Computed values

compound	system	functional	remark	lowest removal energy found among the sites, with any ligands supplied by the surface [eV]
HCl/Si(100) at a coverage of 1.7 HCl per nm², starting from the clean p(2×2) buckled-dimer surface	removal of one surface atom as SiCl(g), surface unit cell of 1.18 nm²	RPBE//r²SCAN+rVV10	not checked against measurements; an upper bound	5.11